Simulation summary

AlN(10-10) with 1 ML of NH2 on Al and 1 ML of H on N (1 ML = one per top-layer atom of that element), Si atom (bonded to 2 H and 2 Cl, and to 2 N of the surface) of intact adsorbed SiH2Cl2, 1.08 nm⁻² coverage
functional: HSE06 ΔSCF on r2SCAN+rVV10 geometries
remark: not checked against measurements; partly dissociated, with a bond stretched by over 18%
Si 2p3/2 core-electron binding energy shift (ΔCEBE) from Si attached to 2 H and 2 Cl in an isolated SiH2Cl2 molecule: -3.61 eV